Calculated properties

Q: What does HSE06 on r2SCAN geometries give for an H atom (neighbours Zn at 1.66 Å (which has 3 O), Zn at 1.72 Å (3 O); nearest O at 2.91 and 2.95 Å) at an O vacancy holding two H (charge +2; as one H on metal and a hydroxyl; the missing O was bonded to 1 Ga and 3 Zn; nearest metals Zn at 1.8 Å, Zn at 1.9 Å, Zn at 2.7 Å, Ga at 3.1 Å and In at 3.4 Å) in InGaZnO4 with an amorphous structure (remark: such values missed their lab check, which had only other elements; a learned potential made the glass; the sign means little, as η is near 1)?
A: The nuclear quadrupole coupling constant C_Q of ²H is -0.043 MHz and the EFG asymmetry parameter η is 0.95.